Simulation summary

Compound & Case & Theory & Remark & Result \\
\hline
pristine Nb(110) & ordered monolayer of the amine C12H27N (R-NH2 → RNH2*, R = dodecyl), coverage 5.21 molecules nm⁻², 2 per surface cell & optB88-vdW on rev-vdW-DF2 geometries & this kind of calculation missed its lab check; such changes were mostly too negative; noisy by about 0.05 eV & ΔΦ -2.79 eV \\
pristine Cu(110) & ordered monolayer of the carboxylic acid C5H10O2 (R-COOH → RCOO* + ½ H2, R = butyl), coverage 4.46 molecules nm⁻², 2 per surface cell & optB88-vdW on rev-vdW-DF2 geometries & this kind of calculation missed its lab check; such changes were mostly too negative; noisy by about 0.05 eV; a thicker slab binds a little more weakly & ΔΦ -0.31 eV \\
bare tetragonal SrTiO3(001), TiO2-ended & ordered monolayer of C6H6O (R-OH → RO* + H*, R = phenyl, H* on a surface anion), 4.95 molecules per nm², 3 per cell & optB88-vdW on rev-vdW-DF2 geometries & this kind of calculation missed its lab check; such changes were mostly too negative & surface-dipole contribution to the work function change on coating (vacuum-level step, no band bending) -0.52 eV \\
bare Ag(111) & ordered monolayer of the alkyne C20H38 (R-C≡CH → RCC* + ½ H2, R = octadecyl), 4.63 molecules per nm², 1 per cell & rev-vdW-DF2 & this kind of calculation missed its lab check; such changes were mostly too negative & ΔΦ -1.60 eV \\
bare (001) face of tetragonal W2N adopting the β-Mo2N structure & ordered monolayer of the thiol C12H26S (R-SH → RS* + ½ H2, R = dodecyl), coverage 5.46 molecules nm⁻², 1 per surface cell & optB88-vdW on rev-vdW-DF2 geometries & this kind of calculation missed its lab check; such changes were mostly too negative; noisy by about 0.05 eV & ΔΦ -0.84 eV \\
pristine Au(111) & ordered monolayer of the sulfonic acid C8H18O3S (R-SO3H → RSO3* + ½ H2, R = octyl), coverage 3.92 molecules nm⁻², 2 per surface cell & BEEF-vdW on rev-vdW-DF2 geometries & this kind of calculation missed its lab check; such changes were mostly too negative; without the herringbone reconstruction & ΔΦ 0.04 eV \\
H/Ge(111) (1 ML, on-top sites) & ordered monolayer of the alkene C12H7F17 (Ge-H* + R-CH=CH2 → Ge-CH2CH2R*, R = 1H,1H,2H,2H-perfluorodecyl), coverage 3.61 molecules nm⁻², 2 per surface cell & optB88-vdW on rev-vdW-DF2 geometries & this kind of calculation missed its lab check; such changes were mostly too negative & surface-dipole contribution to the work function change on coating (vacuum-level step, no band bending) 0.98 eV \\
diamond(111), with one H on each top C atom & ordered monolayer of the alkene C10H20 (C-H* + R-CH=CH2 → C-CH2CH2R*, R = octyl), 3.65 molecules per nm², 1 per cell & optB88-vdW on rev-vdW-DF2 geometries & this kind of calculation missed its lab check; such changes were mostly too negative & surface-dipole contribution to the work function change on coating (vacuum-level step, no band bending) -0.38 eV \\
bare (001) surface of the monoclinic polymorph of ZrO2 & ordered monolayer of the alcohol C4H10O (R-OH → RO* + H*, R = butyl, H* on a surface anion), coverage 2.48 molecules nm⁻², 2 per surface cell & optB88-vdW on rev-vdW-DF2 geometries & this kind of calculation missed its lab check; such changes were mostly too negative; the surface may rebuild to a lower form & surface-dipole contribution to the work function change on coating (vacuum-level step, no band bending) -1.00 eV \\
pristine Rh(111) & ordered monolayer of the thiol C11H24S (R-SH → RS* + ½ H2, R = undecyl), coverage 4.6 molecules nm⁻², 2 per surface cell & optB88-vdW on rev-vdW-DF2 geometries & this kind of calculation missed its lab check; such changes were mostly too negative; noisy by about 0.05 eV & ΔΦ -1.69 eV \\
pristine Pt(111) & ordered monolayer of the sulfonic acid C18H38O3S (R-SO3H → RSO3* + ½ H2, R = octadecyl), coverage 3.75 molecules nm⁻², 1 per surface cell & BEEF-vdW on rev-vdW-DF2 geometries & this kind of calculation missed its lab check; such changes were mostly too negative & ΔΦ -0.06 eV \\
clean rutile SnO2(110) & ordered monolayer of the thiol C6H5F9S (R-SH → RS* + H*, R = 1H,1H,2H,2H-perfluorohexyl, H* on a surface anion), coverage 3.11 molecules nm⁻², 2 per surface cell & BEEF-vdW on rev-vdW-DF2 geometries & this kind of calculation missed its lab check; sensitive to the slab's thickness; such changes were mostly too negative & surface-dipole contribution to the work function change on coating (vacuum-level step, no band bending) 0.14 eV \\
unfunctionalized ZrN(100) & ordered monolayer of the thiol C6H6S (R-SH → RS* + ½ H2, R = phenyl), coverage 3.18 molecules nm⁻², 1 per surface cell & rev-vdW-DF2 & this kind of calculation missed its lab check; such changes were mostly too negative & ΔΦ 0.83 eV \\
Al2O3(1-102) (α phase, clean surface) & ordered monolayer of the carboxylic acid C13H26O2 (R-COOH → RCOO* + H*, R = dodecyl, H* on a surface anion), coverage 2.74 molecules nm⁻², 2 per surface cell & r2SCAN+rVV10 on rev-vdW-DF2 geometries & this kind of calculation missed its lab check; such changes were mostly too negative & surface-dipole contribution to the work function change on coating (vacuum-level step, no band bending) -1.03 eV \\
pristine Ni(111) & ordered monolayer of the alcohol C10H5F17O (R-OH → RO* + ½ H2, R = 1H,1H,2H,2H-perfluorodecyl), coverage 2.4 molecules nm⁻², 1 per surface cell & rev-vdW-DF2 & this kind of calculation missed its lab check; such changes were mostly too negative & ΔΦ -0.76 eV \\
adsorbate-free hexagonal-phase La2O3(0001) & ordered monolayer of the alcohol C8H18O (R-OH → RO* + H*, R = octyl, H* on a surface anion), coverage 3.74 molecules nm⁻², 2 per surface cell & rev-vdW-DF2 & this kind of calculation missed its lab check; such changes were mostly too negative; includes a rearrangement of the surface & surface-dipole contribution to the work function change on coating (vacuum-level step, no band bending) -1.32 eV \\
bare NiAl(110) & ordered monolayer of the phosphonic acid C10H6F17O3P (R-PO(OH)2 → RPO3H* + ½ H2, R = 1H,1H,2H,2H-perfluorodecyl), 2.47 molecules per nm², 2 per cell & BEEF-vdW on rev-vdW-DF2 geometries & this kind of calculation missed its lab check; such changes were mostly too negative & ΔΦ -0.20 eV \\
clean rutile TiO2(110) & ordered monolayer of the thiol C11H25NS (R-SH → RS* + H*, R = 11-aminoundecyl, H* on a surface anion), coverage 5.23 molecules nm⁻², 2 per surface cell & r2SCAN+rVV10 on rev-vdW-DF2 geometries & this kind of calculation missed its lab check; sensitive to the slab's thickness; such changes were mostly too negative; not every molecule is bonded to the surface; protons moved, so the layer isn't quite the equation's product & surface-dipole contribution to the work function change on coating (vacuum-level step, no band bending) -0.32 eV \\
pristine Ir(111) & ordered monolayer of the thiol C11H24S (R-SH → RS* + ½ H2, R = undecyl), coverage 4.49 molecules nm⁻², 2 per surface cell & BEEF-vdW on rev-vdW-DF2 geometries & this kind of calculation missed its lab check; such changes were mostly too negative & ΔΦ -1.93 eV \\
bare AlN(10-10) & ordered monolayer of the phosphonic acid C12H27O3P (R-PO(OH)2 → RPO3H* + H*, R = dodecyl, H* on a surface anion), 3.24 molecules per nm², 1 per cell & r2SCAN+rVV10 on rev-vdW-DF2 geometries & this kind of calculation missed its lab check; such changes were mostly too negative; protons moved, so the layer isn't quite the equation's product & surface-dipole contribution to the work function change on coating (vacuum-level step, no band bending) 0.74 eV \\
pristine Al(111) & ordered monolayer of the phosphonic acid C6H7O3P (R-PO(OH)2 → RPO3H* + ½ H2, R = phenyl), coverage 3.63 molecules nm⁻², 1 per surface cell & r2SCAN+rVV10 on rev-vdW-DF2 geometries & this kind of calculation missed its lab check; such changes were mostly too negative; a thicker slab binds a little more weakly & ΔΦ -1.89 eV \\
clean wurtzite ZnO(10-10) & ordered monolayer of the phosphonic acid C6H6F9O3P (R-PO(OH)2 → RPO3H* + H*, R = 1H,1H,2H,2H-perfluorohexyl, H* on a surface anion), coverage 2.39 molecules nm⁻², 2 per surface cell & r2SCAN+rVV10 on rev-vdW-DF2 geometries & this kind of calculation missed its lab check; such changes were mostly too negative & surface-dipole contribution to the work function change on coating (vacuum-level step, no band bending) 0.98 eV \\
bare (001) surface of the monoclinic polymorph of WO3 & ordered monolayer of the carboxylic acid C12H25NO2 (R-COOH → RCOO* + H*, R = 11-aminoundecyl, H* on a surface anion), coverage 3.69 molecules nm⁻², 2 per surface cell & BEEF-vdW on rev-vdW-DF2 geometries & this kind of calculation missed its lab check; such changes were mostly too negative; protons moved, so the layer isn't quite the equation's product & surface-dipole contribution to the work function change on coating (vacuum-level step, no band bending) -1.81 eV \\
pristine Re(0001) & ordered monolayer of the thiol C12H26S (R-SH → RS* + ½ H2, R = dodecyl), coverage 5.08 molecules nm⁻², 1 per surface cell & optB88-vdW on rev-vdW-DF2 geometries & this kind of calculation missed its lab check; such changes were mostly too negative; noisy by about 0.05 eV & ΔΦ -1.73 eV \\